When Ni-site Zn (ZnNi) in Rh3Ni in Pm-3m (1 in 8) is calculated with PBEsol+DMFT, the maximum dynamically screened moment of a d shell in the paramagnetic state is 0.351 Bohr magnetons and the maximum instantaneous local moment of a d shell is 1.302 Bohr magnetons.
We ran PBEsol+DMFT on delafossite CuAlO2 in R-3m and found that its maximum dynamically screened moment of a d shell in the paramagnetic state is 0.002 Bohr magnetons and its maximum instantaneous local moment of a d shell is 0.365 Bohr magnetons.
We ran PBEsol+DMFT on a neutral Nb vacancy in Nb2Co3Cu in R-3m (24-atom cell) and found that its maximum dynamically screened moment of a d shell in the paramagnetic state is 0.402 Bohr magnetons and its maximum instantaneous local moment of a d shell is 1.770 Bohr magnetons.
When a neutral Fe-on-Mn antisite defect (FeMn) in MnFeSi2 in P4/mmm (32-atom cell) is calculated with PBEsol+DMFT, the maximum dynamically screened moment of a d shell in the paramagnetic state is 0.325 Bohr magnetons and the maximum instantaneous local moment of a d shell is 1.778 Bohr magnetons.
We ran PBEsol+DMFT on neutral interstitial Cl (Cl_{i}) in RbNiInCl6 in P312 (27-atom cell) and found that its maximum dynamically screened moment of a d shell in the paramagnetic state is 1.841 Bohr magnetons and its maximum instantaneous local moment of a d shell is 1.887 Bohr magnetons.
We ran PBEsol+DMFT on MnPtNi2 in P4/mmm and found that its maximum dynamically screened moment of a d shell in the paramagnetic state is 3.683 Bohr magnetons and its maximum instantaneous local moment of a d shell is 3.824 Bohr magnetons.
When Pb substituting for Sb in Y6FeSb2 in P-62m (1 in 6) is calculated with PBEsol+DMFT, the maximum dynamically screened moment of a d shell in the paramagnetic state is 0.428 Bohr magnetons and the maximum instantaneous local moment of a d shell is 1.921 Bohr magnetons.
When Fe-site Pt (PtFe) in Be12Fe in I4/mmm (1 in 4) is calculated with PBEsol+DMFT, the maximum dynamically screened moment of a d shell in the paramagnetic state is 0.186 Bohr magnetons and the maximum instantaneous local moment of a d shell is 1.628 Bohr magnetons.
When Bi-site Sb (SbBi) in BiInMn2O6 in R3 (1 in 4) is calculated with PBEsol+DMFT, the maximum dynamically screened moment of a d shell in the paramagnetic state is 4.806 Bohr magnetons and the maximum instantaneous local moment of a d shell is 4.825 Bohr magnetons.
When beta-BaV2P4O14 is calculated with PBEsol+DMFT, the maximum dynamically screened moment of a d shell in the paramagnetic state is 1.965 Bohr magnetons and the maximum instantaneous local moment of a d shell is 2.141 Bohr magnetons.
When TaMoS2Se2 in P3m1 is calculated with PBEsol+DMFT, the maximum dynamically screened moment of a d shell in the paramagnetic state is 0.000 Bohr magnetons and the maximum instantaneous local moment of a d shell is 1.759 Bohr magnetons.
We ran PBEsol+DMFT on Sr2MnAsO6 in I4/m and found that its maximum dynamically screened moment of a d shell in the paramagnetic state is 3.768 Bohr magnetons and its maximum instantaneous local moment of a d shell is 3.883 Bohr magnetons.
We ran PBEsol+DMFT on the (100) CoNi2Zn surface in I4/mmm (3.5 Å film) and found that its maximum dynamically screened moment of a d shell in the paramagnetic state is 1.540 Bohr magnetons, its maximum instantaneous local moment of a d shell is 1.805 Bohr magnetons and its ratio of the quasiparticle effective mass to the band mass is 6.296.
When the (10-11) NiCu surface in R-3m (4.3 Å film) is calculated with PBEsol+DMFT, the maximum dynamically screened moment of a d shell in the paramagnetic state is 0.443 Bohr magnetons, the maximum instantaneous local moment of a d shell is 1.028 Bohr magnetons and the ratio of the quasiparticle effective mass to the band mass is 3.062.
When La4CoSb2 in Cmmm is calculated with PBEsol+DMFT, the maximum dynamically screened moment of a d shell in the paramagnetic state is 0.047 Bohr magnetons, the maximum instantaneous local moment of a d shell is 1.372 Bohr magnetons and the ratio of the quasiparticle effective mass to the band mass is 1.036.
When a neutral Ge vacancy (site 3 of 3) in Mo2Ge3 in C2/m (30-atom cell) is calculated with PBEsol+DMFT, the maximum dynamically screened moment of a d shell in the paramagnetic state is 0.148 Bohr magnetons and the maximum instantaneous local moment of a d shell is 1.773 Bohr magnetons.
We ran PBEsol+DMFT on a thin film exposing the (0001) face of HfTa2Nb2 (about 10 Å thick (on the ordered crystal's own axes), with Mo for the outermost Ta) and found that its maximum dynamically screened moment of a d shell in the paramagnetic state is 0.193 Bohr magnetons, its maximum instantaneous local moment of a d shell is 1.810 Bohr magnetons and its ratio of the quasiparticle effective mass to the band mass is 1.086.
We ran PBEsol+DMFT on the (100) Sr2MnO3F surface in P4/nmm (9.5 Å film) (remark: not the ground state) and found that its maximum dynamically screened moment of a d shell in the paramagnetic state is 3.885 Bohr magnetons and its maximum instantaneous local moment of a d shell is 3.974 Bohr magnetons.
We ran PBEsol+DMFT on a neutral N-on-C antisite defect (NC) in Hf2Nb4CN5 in P3m1 (48-atom cell) and found that its maximum dynamically screened moment of a d shell in the paramagnetic state is 0.055 Bohr magnetons and its maximum instantaneous local moment of a d shell is 1.625 Bohr magnetons.
When the neutral Mo vacancy (VMo) in Mo2Si3C5 in Cm (30-atom cell) is calculated with PBEsol+DMFT, the maximum dynamically screened moment of a d shell in the paramagnetic state is 0.305 Bohr magnetons and the maximum instantaneous local moment of a d shell is 1.771 Bohr magnetons.
We ran PBEsol+DMFT on Ni-site Fe (FeNi) (site 2 of 2) in alpha-NiMoO4 (1 in 4) and found that its maximum dynamically screened moment of a d shell in the paramagnetic state is 3.769 Bohr magnetons and its maximum instantaneous local moment of a d shell is 3.808 Bohr magnetons.
When the (010) surface of AgMnO2 in C2/m (8.6 Å film) is calculated with PBEsol+DMFT (remark: not the ground state), the maximum dynamically screened moment of a d shell in the paramagnetic state is 3.929 Bohr magnetons and the maximum instantaneous local moment of a d shell is 4.005 Bohr magnetons.
When IrCuO4 in I41md is calculated with PBEsol+DMFT, the maximum dynamically screened moment of a d shell in the paramagnetic state is 0.014 Bohr magnetons, the maximum instantaneous local moment of a d shell is 0.448 Bohr magnetons and the ratio of the quasiparticle effective mass to the band mass is 1.003.
When Fe6Ga2B in P31m is calculated with PBEsol+DMFT, the maximum dynamically screened moment of a d shell in the paramagnetic state is 1.868 Bohr magnetons and the maximum instantaneous local moment of a d shell is 2.355 Bohr magnetons.